| Compound | System | Theory | Remark | ΔE<sub>diss</sub>(0 K) [eV] |
|---|---|---|---|---|
| dissociation of gaseous AlFI⁺ into AlI and F⁺ | - | ωB97M-V//ωB97X-D3(BJ) | not checked against measurements | 14.26 |
| dissociation of gaseous CF<sub>3</sub>CH<sub>2</sub>OH⁺ into CF<sub>2</sub>CH<sub>2</sub>OH and F⁺ | parent molecule: 2,2,2-trifluoroethanol | ωB97M-V//ωB97X-D3(BJ) | not checked against measurements | 11.94 |
| the gas-phase dissociation FeMe2⁺ → FeMe + CH3⁺ | - | ωB97M-V//ωB97X-D3(BJ) | not checked against measurements | 4.32 |
| OCH<sub>2</sub>CF<sub>3</sub>⁻(g) → CF<sub>3</sub>CHO(g) + H⁻(g) | parent molecule: 2,2,2-trifluoroethoxyl radical | ωB97M-V//ωB97X-D3(BJ) | not checked against measurements | 2.75 |
| gas-phase dissociation TaCl5(NMe3)⁻ → TaCl4(NMe3) + Cl⁻ | - | ωB97M-V//ωB97X-D3(BJ) | not checked against measurements | 2.25 |
| gas-phase dissociation Sn(OAc)⁻ (rearranged) → Sn⁻ + OAc | - | ωB97M-V//ωB97X-D3(BJ) | not checked against measurements | 3.75 |
| gas-phase dissociation TeCl(NMe2)⁺ → TeCl + NMe2⁺ | - | ωB97M-V//ωB97X-D3(BJ) | not checked against measurements; a ground state's spin is unsure; the ion is taken intact, though it has a lower isomer | 2.86 |
| removal of one neutral oxygen atom from gaseous TaOBr<sub>2</sub>⁻ to leave TaBr<sub>2</sub>⁻ | - | ωB97M-V//ωB97X-D3(BJ) | not checked against measurements; a ground state's spin is unsure | 8.17 |
| the gas-phase dissociation HfCl(OEt)⁺ → Hf(OEt) + Cl⁺ | - | ωB97M-V//ωB97X-D3(BJ) | not checked against measurements | 11.35 |
| the gas-phase dissociation Mo(CO)6⁺ → Mo(CO)5⁺ + CO | - | ωB97M-V//ωB97X-D3(BJ) | not checked against measurements; far from the other functionals | 1.46 |
| removal of one neutral chlorine atom from gaseous GeCl<sub>2</sub>(OH)⁻ to leave GeCl(OH)⁻ | - | ωB97M-V//ωB97X-D3(BJ) | not checked against measurements | 4.59 |
| gas-phase dissociation InEt2⁻ → InEt + C2H5⁻ | - | ωB97M-V//ωB97X-D3(BJ) | not checked against measurements | 2.45 |